Formula & Space group & System & Functional & Remark & Result \\
\hline
Cu$_2$ZnGa & Fm-3m & - & r²SCAN & - & formation energy per atom -0.08 eV atom⁻¹ \\
Si2BP & I-42d & temperature: 300, mass of: B, mass: 28.1 & Boltzmann equation in r2SCAN, with B's mass set to 28.1 & - & off-diagonal share of the phonon thermal conductivity at 300 K from r2SCAN Boltzmann transport with one atomic species assigned a different mass 1.00 %; Γ$_{4ph}$/Γ$_{total}$ of heat-carrying phonons at 300 K (r2SCAN, BTE, mass of one element changed) 4.0 %; κ-weighted median phonon MFP at 300 K with mass substitution on one element (Boltzmann transport, r2SCAN meta-GGA) 226.4 nm; r2SCAN phonon thermal conductivity in the a direction at 300 K from Boltzmann transport theory with one element's mass artificially altered 127.95 W/m-K; κ$_L$ along b at 300 K (r2SCAN, phonon BTE, modified mass for one element) 127.95 W/m-K; c-axis lattice thermal conductivity at 300 K from the Boltzmann transport equation in r2SCAN with the atomic mass of one element altered 125.43 W/m-K \\
Cu$_5$As & Cmmm & - & r²SCAN & - & crystal density 8.85 g/cm³; decomposition energy ΔE$_d$ (compound minus competing phases) 34 meV atom⁻¹; cohesive energy 3.69 eV atom⁻¹; DOS(E$_F$) 0.30 per eV per atom \\
GaNbO4 & C2/m & - & Boltzmann equation in r2SCAN & - & relative coherence contribution to the lattice thermal conductivity at 300 K (BTE, r2SCAN) 5.81 %; κ$_L$ anisotropy (max/min) at 300 K from the r²SCAN phonon BTE 1.46; lattice thermal conductivity along the least conductive direction at 300 K (BTE, r2SCAN) 7.63 W/m-K; average phonon broadening relative to mode frequency at 300 K from the BTE with the r2SCAN functional 2.35 %; average κ$_L$ (r2SCAN, 300 K) 9.23 W/m-K \\
CaCdW$_2$O$_8$ & I-4 & - & PBE0 & - & PBE0 band gap 5.47 eV \\
LaIr2Ge2 & P4/nmm & (103) surface & r²SCAN & - & surface energy γ 1.38 J m-2 \\
CsSb$_5$S$_8$ & Cm & - & r2SCAN+rVV10 & - & shear modulus μ 12 GPa; elastic modulus 30 GPa \\
La3GaO6 & Cmc21 & - & r²SCAN & - & κ$_L$ along the highest-κ direction at 300 K (r2SCAN, BTE) 3.94 W/m-K \\
Ba$_3$BiRuIrO$_9$ & Cc & - & r²SCAN & - & largest site-resolved magnetic moment 1.16 μB; saturation magnetic polarisation J$_s$ 0.00 T; energy by which FM order is favored over the best competing order -10 meV per magnetic atom \\
ThOSe & P4/nmm & - & HSE06+D3 & - & magnetic moment per atom 0.00 μB per atom \\
PbNi2InO6 & R3 & - & r²SCAN & - & smallest principal plasma frequency 1.99 eV; largest plasma energy ħω_p along any direction 2.30 eV; plasma frequency ω$_p$ along a 1.99 eV; plasma frequency along the b axis 1.99 eV; ω$_p$ (E ∥ c) 2.30 eV; Fermi velocity (RMS average) 3.29 10⁵ m/s \\
Ni$_7$PdGe$_8$ (-111) surface & P-1 & non-spin-polarized & r²SCAN & - & surface energy γ 1.38 J m-2 \\
Cs2Li2As & I4/mmm & - & rev-vdW-DF2 & - & formation energy per atom -0.38 eV atom⁻¹ \\
Sr$_2$Zn$_3$Ge & Cm & wavelength: 1000, thickness: 10 & r²SCAN & - & color coordinate b* 0.0; C* (CIE L*C*h) 2; solar absorptivity of a planar surface 46 %; visible light transmission (VLT) at 10 nm film thickness 22 %; width of the spectral range with hyperbolic behavior 0.00 eV; difference in %R between polarizations (λ = 1000 nm) 13 points \\
La$_3$BiO$_7$ & Cmcm & - & r2SCAN+rVV10 & - & magnetic moment per atom 0.00 μB per atom \\
Zr$_2$Pd$_2$Au (001) surface & Cmcm & - & r²SCAN & perhaps lowered by a distortion & surface energy γ 1.53 J m-2 \\
LaCd$_2$ & P6/mmm & - & GGA-PBEsol & - & V/N 25.3 Å^3/atom \\
SrZnPF & P4/nmm & - & r²SCAN & - & formation energy per atom -2.13 eV atom⁻¹ \\
PbSi$_3$ (101) surface & P-4m2 & - & r²SCAN & - & surface energy γ 0.66 J m-2 \\
Cr4GeS8 & F-43m & - & r²SCAN & - & cutoff MFP giving half of the total lattice thermal conductivity at 300 K by the BTE with the r2SCAN meta-GGA 134.2 nm; Γ$_{4ph}$/Γ$_{total}$ of heat-carrying phonons at 300 K (r2SCAN, BTE) 2.4 % \\
chalcopyrite MgSnP$_2$ & - & - & phonons at Γ and the response to a field (r2SCAN+rVV10) & - & low-frequency dielectric constant used as input to AMSET 10.6; effective polar-optical-phonon (POP) energy 43 meV \\
Pd$_5$Se$_2$ & C2/c & - & r²SCAN & - & average interband ε$_2$ from 800 to 2500 nm 44.1; spectrally averaged (700–1350 nm) volume-normalised absorption of a small nanosphere in water 5.6 μm² per μm³; spectrally averaged (400–700 nm) volume-normalised absorption of a small nanosphere in water 19.1 μm² per μm³ \\
CuFeIrS$_4$ & Imma & - & r²SCAN & - & formation energy per atom -0.47 eV atom⁻¹ \\
Hf$_2$W$_3$Re$_2$ & I4/mmm & spin-orbit: if heavy & the bands' velocities (r2SCAN, with PBEsol's spin-orbit correction) & - & plasma frequency (r2SCAN, with any SOC correction) 4.18 eV \\
BiGa2Se4 & P4/nnc & - & HSE06 with spin-orbit coupling where it matters, at 300 K & - & valence-band DOS effective mass m$_d$* from HSE06 2.05 m_0 \\
KV$_3$O$_7$ & Pmmn & - & r²SCAN & - & shear modulus μ 26 GPa; elastic modulus 62 GPa \\
Zr4GaC2 & Cmcm & - & r²SCAN & - & formation energy per atom -0.82 eV atom⁻¹ \\
AgCu$_2$TaSe$_4$ & P-42m & - & r2SCAN+rVV10 & - & κ$_L$ along the highest-κ direction at 300 K (r2SCAN, BTE) 4.55 W/m-K \\
BaCuTe$_2$ (113) surface & P4/nmm & - & r²SCAN & - & work function Φ 4.58 eV \\
SrZn$_2$O$_3$ & Pmn2$_1$ & temperature: 300 & Boltzmann equation in r2SCAN & - & orientation-averaged phonon thermal conductivity at 300 K from r²SCAN Boltzmann transport calculations 6.26 W/m-K; minimum over directions of the r2SCAN lattice thermal conductivity (LTC) at 300 K 5.40 W/m-K; κ$_L$ anisotropy (max/min) at 300 K from the r²SCAN phonon BTE 1.44; average phonon broadening relative to mode frequency at 300 K from the BTE with the r2SCAN functional 2.80 %; relative coherence contribution to the lattice thermal conductivity at 300 K (BTE, r2SCAN) 4.34 % \\
Sr$_2$NiTaO$_6$ (110) surface & I4/m & - & r²SCAN & - & surface energy γ 1.32 J m-2 \\
MgNi$_5$As$_2$ & I4/mmm & - & r²SCAN & - & V/N 12.4 Å^3/atom \\